Computed values

Compound	Space group	Case	Functional	Remark	Result
gaseous tetrakis(ethylmethylamido)zirconium (Zr(NEtMe)4)	-	Zr atom (bonded to 4 N), isolated molecular species	HSE06 ΔSCF on r2SCAN+rVV10 geometries	its lab check passed, but lacked some of these elements; its calibration, in a metal, may not carry over; less sure for a transition metal in a compound	core-level Zr 3d5/2 binding energy (from the vacuum level, calibrated to one measured line) 185.15 eV
adsorbed CH₃I on Mo(321)	-	-	optB88-vdW//rev-vdW-DF2	the same calculation in rev-vdW-DF2 missed its lab check on binding energies	harmonic free energy of adsorption at 10 Pa (200 °C) -0.20 eV; harmonic free energy of adsorption at 10 Pa (300 °C) 0.02 eV; harmonic free energy of adsorption at 10 Pa (400 °C) 0.24 eV
(2×1) Si(001) with H termination everywhere else	-	band of the antisymmetric deformation of CH3 bonded to Si (2 modes per cell) at the reacting site after the step SiH3CH3(g) → SiH2CH3* + H* (at the two atoms of one dimer (bare Ge and bare Ge)), supercell cross-section 2.4 nm²	rev-vdW-DF2	the product may have lower forms	harmonic wavenumber (intensity-weighted mean) 1397 cm-1
gas-phase CF₃⁺ formation via e⁻ + C₂F₅Br → CF₂Br + CF₃⁺ + 2e⁻	-	parent molecule: bromopentafluoroethane	r2SCAN-D4//ωB97X-D3(BJ)	-	thermochemical threshold energy at 0 K 12.69 eV
the reaction Mo((CH3)3CN)(N(CH3)2)* → Mo((CH3)3CN)* + N(CH3)2* on Mo/N-terminated β-Mo2N(001)	-	-	harmonic transition-state theory on RPBE//rev-vdW-DF2	the program warned about an electronic state	log10 of the forward rate constant in s⁻¹ (200 °C) -1.3; log10 of the forward rate constant in s⁻¹ (300 °C) 1.2; log10 of the forward rate constant in s⁻¹ (400 °C) 2.9; log10 of the backward rate constant in s⁻¹ (300 °C, per site at unit coverages) 10.9
orthorhombic N₅Ta₃	-	titanium replacing tantalum, Wyckoff position 4c, coordinated by 6 N at an average distance of 2.08 Å	DD-RSH-CAM	less sure for a partly filled d or f shell; this method missed its lab check	transition level above valence band (+3/-1) 1.07 eV; transition level below conduction band (+3/-1) 1.23 eV
amorphous In-Zn oxide (In:Zn = 1:1)	-	O atom (neighbours Zn at 1.97 Å (which has 4 O), In at 2.15 Å (5 O), In at 2.22 Å (6 O), In at 2.28 Å (5 O); 5.39 Å from the defect) at an O vacancy holding one H (charge 0; as H on metal; the missing O was bonded to 2 In and 2 Zn; nearest metals In at 2.0 Å, Zn at 2.1 Å, In at 2.2 Å, Zn at 2.3 Å and Zn at 3.0 Å)	LAK on r2SCAN geometries	not checked against measurements; a learned potential made the glass; it may ionize in a larger cell; this form is never the stable one in HSE06	isotropic ¹⁷O hyperfine coupling -50.6 MHz; principal ¹⁷O hyperfine value (smallest in size) -39.1 MHz; principal ¹⁷O hyperfine value (middle in size) -39.2 MHz; principal ¹⁷O hyperfine value (largest in size) -73.4 MHz
splitting of adsorbed MoF₃ into adsorbed MoF₂ and one fluorine adatom on the silicon-terminated (10-11) plane of hexagonal MoSi₂	-	-	optB88-vdW//rev-vdW-DF2	the same calculation in rev-vdW-DF2 missed its lab check; the surface itself rearranges; a bond is so stretched that an adsorbate may be little more than its pieces; the saddle has no imaginary mode on a rigid slab; the barrier may be too low, as DFT didn't follow the whole path; the barrier may be far too high, as the path may not begin at the reactant's lowest pose; the path may not begin at the reactant's pose	activation barrier from the adsorbed reactant 0.85 eV
the second intermediate in the aqueous cleavage of the Si-N bond of Si(NH2)(OH)2-NH2 (a cluster model of silicon nitride) by water	-	3 further explicit waters, in pure water, associative path; at this point: adduct	ωB97M-V/SMD//B3LYP-D4	-	Si-N Wiberg bond order (bond to the leaving group) 0.44; intrinsic atomic orbital charge on the central Si 1.80 e; intrinsic atomic orbital charge on the leaving N -0.76 e
a-InGaZnO₄ (cooling rate 270 K/ps)	-	Zn atom (neighbours O at 1.93, 1.94, 2.03 and 2.19 Å; nearest metal Ga at 2.87 Å; 2.46 Å from the defect) at an O vacancy (charge +1; the missing O was bonded to 1 In and 3 Zn; nearest metals In at 1.8 Å, Zn at 2.2 Å, Zn at 2.4 Å, Zn at 2.5 Å and Ga at 3.5 Å)	HSE06 on r2SCAN geometries	not checked against measurements; a learned potential made the glass; it may ionize in a larger cell; the isotropic part lacks core polarization; this form is never the stable one in HSE06	isotropic ⁶⁷Zn hyperfine coupling 25.6 MHz; principal ⁶⁷Zn hyperfine value (smallest in size) 22.2 MHz; principal ⁶⁷Zn hyperfine value (middle in size) 23.9 MHz; principal ⁶⁷Zn hyperfine value (largest in size) 30.9 MHz
Mg-Ge co-doped wurtzite GaN with 16.7% Mg and 16.7% Ge on the cation sites	-	σ = 0, single SQS configuration, Ga₃₂Mg₈Ge₈N₄₈	DFT (PBEsol)	not checked against measurements	longitudinal sound speed along c at open circuit 7.81 km/s
clean Cu(111) surface	-	reaction Si(nPr)(OMe)3 → Si(nPr)(OMe)2* + OMe* (Si(nPr)(OMe)3 = trimethoxy(propyl)silane), 10 Pa gas pressure, 1.48 nm² cell	transition-state theory on r2SCAN+rVV10	this method missed its lab check on sticking probabilities	log10 of the prefactor of the reaction from the adsorbed state in s⁻¹ (250 °C) 11.6; log10 of the rate constant of the reaction from the adsorbed state in s⁻¹ (250 °C) 1.1
metal-insulator-metal stack of monoclinic (010) ZrO₂ with (001) TiN electrodes and an additional oxygen dose of 5.5 × 10¹⁴ atoms/cm²	-	added O atom (bonded to 6 Ti at 2.16 to 2.27 Å; 4.3 Å into the electrode from the electrode's outer plane) at O on N's site (4.3 Å into the electrode from the electrode's outer plane) in a stack	r2SCAN meta-GGA	one small model of the interface	Bader charge of O (ground state) -1.46 e
monoclinic ZrO2	P21/c	Rh on Zr's site, net spin 1 μB at charge 0 and 0 μB at charge -1	HISS	the host also self-traps holes; such values missed their lab check	emission width at 0 K (hole capture at charge -1) 0.54 eV
rhombohedral InGaZnO₄ (R3m) with Ge substituting for 25% of the In (3.1×10²¹ dopants per cm³)	-	Ga/Zn layer-ordered crystal, periodic neutral dopants, pristine r2SCAN cell, no SOC	r2SCAN meta-GGA	not checked against measurements	shift of the valence band edge on doping (aligned at the host's cores) 0.038 eV; spectral weight kept by the valence band edge 97 %; share of the valence band edge on Ge 0.0 %; shift of the conduction band edge on doping (aligned at the host's cores) -0.344 eV; spectral weight kept by the conduction band edge 93 %; share of the conduction band edge on Ge 8.1 %
5-layer stack of WSe2 in AbA BcB CaC BcB CbC stacking	-	atomic planes listed from the bottom, A/B/C for anions and a/b/c for cations	r2SCAN+rVV10	-	lattice constant (fixed at the lone layer's) 3.303 Å
gas-phase dissociative electron attachment e⁻ + ZrCl3(NHtBu) → ZrCl2(NHtBu) + Cl⁻	-	-	ωB97M-V//ωB97X-D3(BJ)	not checked against measurements	thermochemical threshold energy at 0 K 1.43 eV
gas-phase dissociation Ta(iPr)Cl4⁻ → TaCl4 + iPr⁻	-	-	ωB97M-V//ωB97X-D3(BJ)	not checked against measurements	dissociation energy at 0 K 4.60 eV
gas-phase reaction Mg(OMe)2 + H2O → Mg(OH)(OMe) + MeOH	-	-	CCSD(T)//PBE0-D3(BJ)	not checked against measurements	reaction enthalpy at 298 K 1.5 kJ/mol
fourth transition state in the aqueous cleavage of the Si-O bond of Si(OSiH3)2(OCH3)-OSiH3 (a cluster model of SiO2) by water	-	3 further explicit waters, in pure water, associative path; at this point: Si-O breaks	B3LYP-D4/C-PCM	-	Si-O distance (bond to the leaving group) 2.231 Å; magnitude of the imaginary frequency 99 cm-1
C	Fd-3m	Ir on C's site, charge +1	DFT (PBEsol)	from a small supercell, whose images affect the defect strongly	on-site force constant of Ir (in any direction) 53.3 eV/Å²
Cl on O's site in amorphous In-Ga-Zn oxide (In:Ga:Zn = 3:2:1)	-	mean over sites	HSE06 (relaxed in HSE06)	a learned potential made the glass; not checked against measurements; some of its traps are shallow in r2SCAN, and may ionise in a larger cell	transition level below conduction band (+1/-1) -0.89 eV
Al₀.₈₃Sc₀.₁₇N, layered hexagonal, buckling suppressed by constraint, Lu dopant on 4.17% of cation sites	-	σ = 0, single SQS configuration, Al₃₈Sc₈Lu₂N₄₈	DFT-LDA	not checked against measurements	energy relative to the wurtzite phase 103.5 meV per formula unit
the gas-phase dissociative ionization e⁻ + SnH2(OMe) → SnH2⁺ (as loosely held pieces) + OCH3 + 2 e⁻	-	-	PBE0-D3(BJ)//ωB97X-D3(BJ)	not checked against measurements	thermochemical threshold energy at 0 K 9.84 eV
gaseous YH(NHMe)2	-	name: hydridobis(methylamido)yttrium	PBE0-D3(BJ)//ωB97X-D3(BJ)	not checked against measurements	vertical ionization energy 7.84 eV; adiabatic ionization energy 7.47 eV; adiabatic electron affinity 0.45 eV; anion vertical detachment energy 0.72 eV
CSnTi₂ MAX phase	-	-	TASK	not checked against measurements	product ρλ of resistivity and mean free path (constant mean free path, along a) 10.5 ×10⁻¹⁶ Ω m²; product ρλ of resistivity and mean free path (constant mean free path, along c) 27.0 ×10⁻¹⁶ Ω m²; product ρλ of resistivity and mean free path (constant mean free path, averaged over directions) 13.2 ×10⁻¹⁶ Ω m²
amorphous In-Zn oxide (In:Zn = 1:2)	-	Zn atom (bonded to 4 O at 1.95 to 2.06 Å), defect-free, quenched sample 2	r2SCAN meta-GGA	such values missed their lab check; a learned potential made the glass	quadrupole coupling C_Q of ⁶⁷Zn 18.9 MHz; field-gradient asymmetry η 0.68
OH-terminated amorphous SiO₂ (4.1 OH nm⁻²)	-	reaction O-[C6H15Si]* + MoCl5 → O-MoCl4* + [C6H15Si]Cl at a full inhibitor layer of (tert-butyl)(dimethylamino)dimethylsilane (bound by SiMe2(tBu)(NMe2) + H* → SiC6H15* + C2H7N; 2.1 per nm²), less one molecule per cell,, simulation cell cross-section 1.45 nm²	rev-vdW-DF2//r2SCAN+rVV10	not checked against measurements; one patch of a glass that a learned potential made; the slab has a lower form	transition-state energy (relative to the separated reactants) 1.16 eV; activation barrier (from the adsorbed state) 1.75 eV; reaction energy (from the separated reactants to the adsorbed products) -0.35 eV; reaction energy (from the separated reactants to the separated products) 0.27 eV
alpha-Ti	P63/mmc	Re migration by the vacancy mechanism, path: the lowest for long-range travel within one plane, on Ti's site, paired with a vacancy of Ti	RPBE	a rival form or path lies close; the same calculation in PBEsol missed its lab check	migration volume (positive if pressure raises the barrier) -0.7 Å³; slope of the migration barrier with tensile biaxial strain in the (001) plane -3 meV/%; slope of the migration barrier with tensile strain under uniaxial stress along [100] (minimum over orientations) -30 meV/%; slope of the migration barrier with tensile strain under uniaxial stress along [100] (maximum over orientations) 56 meV/%
isolated Au atom on suspended single-layer h-BN with a V_B defect whose 3 nearest-neighbour atoms are replaced by O	-	at the site where it adsorbs	r2SCAN+rVV10	this method missed its lab check	distance from the sheet's mid-plane 2.40 Å
Si2N2O	Cmc21	O on N's site, charge 0, spin 1/2, about C1 symmetry, nucleus: Si with 1 O at 1.62 Å and 2 N at 1.75 Å, with the most spin	HSE06 hybrid DFT	this charge is never the stable one; the isotropic part lacks core polarization	isotropic ²⁹Si hyperfine coupling a -985 MHz; axial ²⁹Si hyperfine coupling b (A∥ = a + 2b) -60.2 MHz
a-In–Ga–Zn–O with cation ratio In:Ga:Zn = 4:1:1	-	In atom (with a share of the trapped electrons; neighbours O at 2.06, 2.20, 2.25 and 2.38 Å; nearest metal In at 2.92 Å; 1.62 Å from the defect) at an O vacancy holding one H (charge -1; as H on metal; the missing O was bonded to 3 In and 1 Ga; nearest metals In at 1.6 Å, In at 1.7 Å, In at 2.5 Å, In at 3.3 Å and In at 3.4 Å)	LAK ΔSCF on r2SCAN geometries	not checked against measurements; a learned potential made the glass; it may ionize in a larger cell; metals trap two of the electrons, and in HSE06 such forms are almost never as stable as charge +1; without the cell's charged background, about 0.2 eV higher per unit of positive charge	core-level In 3d binding-energy shift (relative to its element's mean in the defect-free film) -0.82 eV